Calculated properties

| Crystal | System | Functional | Remark | Result |
|---|---|---|---|---|
| tBuCOOH adsorbed on Ru(0001), with a quarter layer of O in hcp hollows (2×2) | coverage 0.99 per nm², intact | vdW-DF2 | - | minimum O-Ru distance between adsorbate O and surface Ru 2.22 Å |
| amorphous SiO2 with 4.1 OH per nm² | tris(dimethylamino)(methyl)silane adsorbed, 1.45 nm² cell | r2SCAN+rVV10 | one patch of a glass that a learned potential made; the slab has a lower form | Δμz of the cell on adsorption, with z along the outward normal and positive meaning positive end outward 0.59 e Å; adsorption-energy ZPE correction 0.10 eV; entropy change upon adsorption within the harmonic approximation, T = 250 °C, p = 1 bar -237 J/(mol K) |